Task: estimate the PBEsol result for Co2LiNaCs4F12 (space group R3m).
Answer: density 4.656 g/cm³, mean distance to the nearest neighbour 2.184 Å, lattice constant a 6.155 Å, lattice constant c 29.59 Å, mean distance from Na to its 6 nearest neighbours 2.289 Å and mean distance from Li to its 6 nearest neighbours 2.155 Å

Task: estimate the PBE+D2 result for the (001) surface plane of cubic ScN (4.5 Å film).
Answer: ionization energy 3.37 eV

Q: What does PBEsol give for Ti2LaKO6 (space group Pmm2)?
A: The lattice constant a is 3.886 Å, the lattice constant b is 7.803 Å and the lattice constant c is 3.889 Å.

Task: estimate the r2SCAN result for a neutral vacant N site (site 5 of 8) in Ge5SnN8 (space group Pm) (28-atom cell, from the pure elements).
Answer: formation energy 1.35 eV

Task: estimate the PBEsol result for In3AlGa2Zn3O12 (space group Cm) (remark: doubtful: it includes the strain energy of another functional's geometry).
Answer: energy of mixing from InGaZnO4 and InAlZnO4 in the R3m structure -2.262 meV/atom

Q: What does MACE-MPA-0 (machine-learned potential) give for the (110) surface plane of galena (PbS) (space group Fm-3m) (14.6 Å film)?
A: The surface energy is 0.32 J/m².

Task: estimate the MACE-MPA-0 (machine-learned potential) result for Si2GeSn (space group R3m).
Answer: volume 24.4 Å³ per atom

Q: What does PBE give for the (10-10) surface of HgTe (space group P3221) (15.1 Å film)?
A: The electron affinity is 4.28 eV.
Experimentally, HgTe (F-43m) has an electron affinity of 5.5 eV.

Q: What does revPBE+D3(BJ) give for a Se-for-Sb substitution in Al3SbAs2 (space group Imm2) (1 in 5) (remark: doubtful: it includes the strain energy of another functional's geometry)?
A: The substitution energy is -0.29 eV.

Task: estimate the LDA result for a sheet of hexagonal GaTe (space group P63/mmc) (2 layers).
Answer: ionization energy 5.03 eV
As measured, GaTe (C2/m) has an ionisation energy of 4.95 eV.

Q: What does HSE06 give for PtSnS2Se2 (space group Pm)?
A: The theoretical band gap is 0.84 eV.

Q: What does MACE-MPA-0 (machine-learned potential) give for Ga2AlTiO6 (space group R3)?
A: The elastic constant C44 is 67.77 GPa, the highest zone-centre vibration of the computed cell is 617.9 cm⁻¹ and the energy of mixing from TiAl3O6 and TiGa3O6 in the R3 structure is 6.695 meV/atom.

Q: What does PBE give for the (311) surface plane of Ru (space group Fm-3m) (13.5 Å film)?
A: The work function is 4.44 eV.
Experimentally, Ru (P63/mmc) has a work function of 4.5 eV.

Task: estimate the PBEsol result for NbY2LaO7 (space group Cmcm).
Answer: formation energy -3.47 eV per atom

Q: What does PET-OMAD-S (machine-learned potential) give for neutral interstitial Ge in GeSi3 (space group Pmma) (32-atom cell, Si-rich) (remark: doubtful: a label or description may not fit the structure that was computed)?
A: The formation energy is 3.27 eV.

Task: estimate the PBEsol result for the (100) surface plane of Na3PSe4 (space group P-421c) (11.1 Å film).
Answer: ionization energy 5.42 eV

Q: What does LDA give for a neutral Zn interstitial in CdZnS2 (space group P3m1) (36-atom cell, from the pure elements) (remark: doubtful: it includes the strain energy of another functional's geometry)?
A: The formation energy is 1.97 eV.

Task: estimate the PBEsol result for the (110) surface plane of β-Co (6.1 Å film).
Answer: density of states within about 0.2 eV of the Fermi level 1.185 states/eV per atom, spin polarisation near the Fermi level -74.99 % and largest spin moment on one atom 1.894 μB

Task: estimate the PET-OMAD-S+D3(BJ) (machine-learned potential) result for In2Ga3P5 (space group R3m).
Answer: formation energy -0.25 eV per atom

Task: estimate the rev-vdW-DF2 result for a two-dimensional (2D) nanosheet of Sn2GeSe6 (space group P-31m) (1 layer).
Answer: electron affinity 5.65 eV

Task: estimate the PBEsol result for the (11-20) surface plane of AlGa2As3 (space group P3m1) (4.0 Å film).
Answer: surface energy 0.60 J/m²

Q: What does PBE give for the (11-20) surface plane of delta-WN (space group P-6m2) (4.3 Å film)?
A: The work function is 4.39 eV.
In experiments on WN (phase not stated), the work function is 5 eV.

Task: estimate the LDA result for a two-dimensional (2D) nanosheet of 3R-MoS2 (3 layers) (remark: doubtful).
Answer: electron affinity 4.48 eV
As measured, MoS2 (P63/mmc) has an electron affinity of 4 eV.

Q: What does PBE give for a N-for-O substitution in SnOS (space group P213) (1 in 16)?
A: The substitution energy is 4.06 eV.

Q: What does LDA give for Zn5CdSe6 (space group P3m1)?
A: The formation energy is -0.63 eV per atom.

Q: What does PBEsol give for Te (space group P4/mmm)?
A: The lattice constant a is 3.157 Å and the lattice constant c is 3.136 Å.

Q: What does MACE-MPA-0+D3(BJ) (machine-learned potential) give for In7AlO12 (space group P1)?
A: The transverse speed of sound in a polycrystal is 3.184 km/s and the elastic Debye temperature is 463.7 K.

Task: estimate the PBEsol result for the (100) surface plane of CaC2-type LuC2 (space group I4/mmm) (7.0 Å film).
Answer: work function 3.61 eV

Task: estimate the PBE result for the (001) surface plane of MoW2 (space group I4/mmm) (9.5 Å film).
Answer: theoretical band gap 0.00 eV

Task: estimate the r2SCAN result for the (010) surface plane of TiZrHfN3 (space group Imm2) (8.9 Å film).
Answer: surface energy 1.59 J/m²

Q: What does optB88-vdW give for a neutral vacant Ni site in Ni2SbPS6 (space group P31m) (30-atom cell, from the pure elements) (remark: doubtful: it includes the strain energy of another functional's geometry)?
A: The formation energy is 1.57 eV.

Q: What does PBE give for the (110) surface plane of CsCl-type AlRh (10.6 Å film)?
A: The surface energy is 1.76 J/m².